Computed values

GGA-PBEsol run on ordered W0.5Mo0.5Se0.25S0.25Te1.5 (Pm, No. 6) (remark: doubtful: it includes the strain energy of another functional's geometry) finished: energy of mixing from WMoSeTe3 and WMoSTe3 in the Pm structure = -2.575 meV/atom